Simulation summary

compound & space group & case & theory & remark & result \\
\hline
Ag₄Sn₂Se₅ & C2/m, monoclinic & Bi(Sn), 1 out of 6 & r2SCAN & - & electronic density of states near the Fermi level (within about 0.4 eV) 0.416 states/eV per atom \\
SrScPt₂Zn & I4̄m2, tetragonal & - & r2SCAN & - & electronic density of states near the Fermi level (within about 0.4 eV) 0.522 states/eV per atom \\
VNbCSn & P3̄m1, trigonal & Mo(V), 1 out of 8 & r2SCAN & - & electronic density of states near the Fermi level (within about 0.4 eV) 0.599 states/eV per atom \\
TiCr₂Te₅S & Cm, monoclinic & - & rVV10 & - & electronic density of states near the Fermi level (within about 0.4 eV) 0.504 states/eV per atom; electron spin polarization in an energy window around E_F 34.34 %; max. atomic spin moment m_s 2.734 μB; E_mix (ref. TiCr₂Te₆ and TiCr₂S₆, both C2/m) -0.231 meV per atom \\
La₄PSbAs₂ & Cmmm, orthorhombic & - & HSE06 & - & electronic density of states near the Fermi level (within about 0.4 eV) 0.081 states/eV per atom \\
HfZrTa₂Se₈ & C2/m, monoclinic & - & r2SCAN+D3(BJ) & - & electronic density of states near the Fermi level (within about 0.4 eV) 0.364 states/eV per atom \\
Sr₂AgGa & P4/mmm, tetragonal & - & HSE06 & - & electronic density of states near the Fermi level (within about 0.4 eV) 0.570 states/eV per atom \\
Pd3PtSe8 & R-3 & - & PBEsol & - & electronic density of states near the Fermi level (within about 0.4 eV) 0.568 states/eV per atom; modulus of rigidity (Hill average) 25.92 GPa; Hill Young's modulus E_H 71.29 GPa; E_mix (ref. PdSe₂ and PtSe₂, both Pbca) 0.082 meV per atom; Poisson's ratio (Voigt–Reuss–Hill average) 0.375; polycrystalline longitudinal elastic wave velocity v_l 3.969 km/s \\
TaMn₄Ru & F4̄3m, cubic & - & MS-PBEl & doubtful: the average over energy may be far from the value at the Fermi level itself, and can even change the other way & electronic density of states near the Fermi level (within about 0.4 eV) 1.091 states/eV per atom \\
Pt₅Zn₆ & Immm, orthorhombic & - & HISS & - & electronic density of states near the Fermi level (within about 0.4 eV) 0.170 states/eV per atom \\
Ir3PtGa4 & P4/mmm & neutral Ga vacancy (14-fold site), 32-atom cell & r2SCAN & - & electronic density of states near the Fermi level (within about 0.4 eV) 0.275 states/eV per atom \\
Ca₄RhPd₃ & P4/mmm, tetragonal & neutral Rh(Pd) (site 2 of 3), supercell size: 32 atoms & LDA & - & electronic density of states near the Fermi level (within about 0.4 eV) 0.412 states/eV per atom \\
Mg5Rh6Bi & C2/m & neutral Mg vacancy (site 2 of 3), 36-atom cell & HSE06 & - & electronic density of states near the Fermi level (within about 0.4 eV) 0.328 states/eV per atom \\
Hf₃Co₄Ge₄ & C2/m, monoclinic & - & r2SCAN+SOC & - & electronic density of states near the Fermi level (within about 0.4 eV) 0.627 states/eV per atom \\
TaMoS2Se2 & - & I substituting for S (next to 2 Mo and 1 Ta) in a sheet, 1 in 12 & HSE06 & - & electronic density of states near the Fermi level (within about 0.4 eV) 0.243 states/eV per atom \\
Pd₆Au₂Ag & C2/m, monoclinic & neutral V(Ag), supercell size: 36 atoms & HSE06 & - & electronic density of states near the Fermi level (within about 0.4 eV) 0.734 states/eV per atom \\
Nb₄WGe₃ & C2/c, monoclinic & neutral V(Ge) (next to 2 Ge and 8 Nb), supercell size: 32 atoms & HSE06 & doubtful: the average over energy may be far from the value at the Fermi level itself, and can even change the other way & electronic density of states near the Fermi level (within about 0.4 eV) 0.405 states/eV per atom \\
TiVO4 & Pmc21 & Bi substituting for V, 1 in 4 & PBEsol & - & electronic density of states near the Fermi level (within about 0.4 eV) 0.184 states/eV per atom; electron spin polarization in an energy window around E_F 38.53 %; net spin magnetic moment per cell 1.996 μB; max. atomic spin moment m_s 0.623 μB \\
Ti3Ni4 & R-3 & Ta substituting for Ni (14-fold site), 1 in 16 & WC & - & electronic density of states near the Fermi level (within about 0.4 eV) 0.991 states/eV per atom \\
TaS₂ & R3̄m, rhombohedral & In(Ta), 25% In doping & OFR2 & - & electronic density of states near the Fermi level (within about 0.4 eV) 0.364 states/eV per atom \\
Ca₂ScPd₃As₄ & P4̄m2, tetragonal & Lu(Sc), 1 out of 4 & BEEF-vdW & - & electronic density of states near the Fermi level (within about 0.4 eV) 0.373 states/eV per atom \\
Y₄PtAl₃ & Pmm2, orthorhombic & Ir(Pt), 1 out of 4 & HSE06 & - & electronic density of states near the Fermi level (within about 0.4 eV) 0.608 states/eV per atom \\
TaNbNiSi₂ & Cm, monoclinic & - & BEEF-vdW & - & electronic density of states near the Fermi level (within about 0.4 eV) 0.331 states/eV per atom; E_mix (ref. Nb₂NiSi₂ and Ta₂NiSi₂, both Immm) -2.097 meV per atom \\
RuAg2Zn5 & C2/m & - & r2SCAN-L & doubtful & electronic density of states near the Fermi level (within about 0.4 eV) 0.364 states/eV per atom \\
Ba₂As & I4/mmm, tetragonal & - & r2SCAN & - & electronic density of states near the Fermi level (within about 0.4 eV) 0.526 states/eV per atom \\
ThRuSi3 & I4mm & - & r2SCAN & - & electronic density of states near the Fermi level (within about 0.4 eV) 0.346 states/eV per atom \\
MgLa₃O & Pm3̄m, cubic & neutral V(La), supercell size: 40 atoms & vdW-DF2 & - & electronic density of states near the Fermi level (within about 0.4 eV) 0.971 states/eV per atom \\
LaPd4Hg & F-43m & - & PBEsol+SOC & - & electronic density of states near the Fermi level (within about 0.4 eV) 0.439 states/eV per atom \\
Ca2Pd2Cu & C2/m & Pt substituting for Pd, 1 in 12 & r2SCAN & - & electronic density of states near the Fermi level (within about 0.4 eV) 0.337 states/eV per atom \\
alpha-Ta₂C & P3̄m1, trigonal & Al(Ta), 1 out of 18 & r2SCAN & - & electronic density of states near the Fermi level (within about 0.4 eV) 0.261 states/eV per atom \\
Ti2WGe2 & P4/mbm & - & HSE06 & - & electronic density of states near the Fermi level (within about 0.4 eV) 0.314 states/eV per atom \\
Ca₃AuSn₃Ge₂ & P31m, trigonal & - & AM05 & - & electronic density of states near the Fermi level (within about 0.4 eV) 0.406 states/eV per atom \\